{"formula": "amorphous InGaZnO4 (a-InGaZnO4)", "case": "O atom (neighbours Zn at 1.94 Å (which has 3 O), Ga at 1.97 Å (5 O), Zn at 2.10 Å (5 O), In at 2.20 Å (6 O); 3.04 Å from the defect) at an O vacancy with one H 3.5 Å away (charge 0; as H on metal; the missing O was bonded to 1 In, 1 Ga and 2 Zn; the metals nearest to the vacant site are Zn at 1.6 Å, Ga at 2.1 Å, Zn at 2.2 Å, Zn at 2.2 Å and Zn at 3.6 Å)", "xc": "LAK on r2SCAN geometries", "remark": "a learned potential made the glass; this form is never the stable one in HSE06", "local s spin magnetization inside the PAW sphere [electrons]": 0.002, "p-projected spin density integrated over the atomic PAW sphere [electrons]": 0.036}
{"formula": "amorphous Ga2O3", "case": "Ga atom (neighbours O at 1.82, 1.86, 1.86 and 1.87 Å; nearest metal Ga at 3.11 Å; 4.95 Å from the defect) at an O vacancy with one H 2.1 Å away (charge 0; as H on metal; the missing O was bonded to 3 Ga; the metals nearest to the vacant site are Ga at 1.1 Å, Ga at 1.8 Å, Ga at 3.0 Å, Ga at 3.5 Å and Ga at 3.7 Å)", "xc": "r2SCAN", "remark": "a learned potential made the glass; this form is never the stable one in HSE06", "local s spin magnetization inside the PAW sphere [electrons]": 0.001, "p-projected spin density integrated over the atomic PAW sphere [electrons]": 0.001, "d-projected spin population within the atomic PAW sphere [electrons]": 0.000}